1. CaTlBr3 (P2_1/m), two-dimensional crystal, number of layers: 2: HISS+SOC VBM depth below vacuum 7.3 eV
2. SrMgZn2F8 (Cmmm), (010) surface, 10.6 Å film: HISS VBM depth below vacuum 9.8 eV
3. Ga3Al2N2As3 (R3m), (11-20) surface, 7.3 Å thick film: DFT-HSE06 VBM depth below vacuum 5.5 eV
4. Cd2HgS3 (Cmc21), (010) surface, 3.6 Å film: DFT-HSE06 VBM depth below vacuum 6.2 eV
5. CuGeNO (Pmc2_1), (010) surface, 6.7 Å thick film: SOGGA VBM depth below vacuum 5.3 eV
6. LaCuS2 (Pnma), (100) surface, 14.3 Å film: DFT-HSE06 VBM depth below vacuum 5.8 eV
7. FePb2C6N6 (P-3), two-dimensional crystal, number of layers: 2: r²SCAN+rVV10 VBM depth below vacuum 4.6 eV
8. beryllium diphosphide (P2_1/c), (100) surface, 7.9 Å thick film: DFT-r2SCAN VBM depth below vacuum 5.3 eV
9. KSrRhH6 (F-43m), (110) surface, 10.8 Å film: DFT (LDA) VBM depth below vacuum 5.0 eV
10. KTlO (C2/m), (010) surface, 7.2 Å film: HSEsol VBM depth below vacuum 4.1 eV
11. CdSnO3 (Pnma), (100) surface, 11.2 Å film: WC VBM depth below vacuum 6.4 eV
12. ordered Sn0.25Si0.25Ge0.5 (Imm2), (110) surface, d_slab = 7.8 Å, hydrogen termination: DFT (LDA) VBM depth below vacuum 5.0 eV
13. Cd3HgSeTe3 (Cm), (010) surface, 11.3 Å thick film: HISS VBM depth below vacuum 6.0 eV
14. MgCuP (P6_3mc), (11-20) surface, 9.9 Å thick film: HSE12s (remark: doubtful: the cells may differ in a second way, such as a distortion that only some of them made, so their differences needn't come from the stated change) VBM depth below vacuum 4.3 eV
15. ZrSnO4 (I-4m2), (100) surface, 9.9 Å thick film: r²SCAN+D3(BJ)-ATM VBM depth below vacuum 6.8 eV
16. InBiS (C2/m), sheet, 1 layer: r²SCAN+D3(BJ)+SOC VBM depth below vacuum 4.6 eV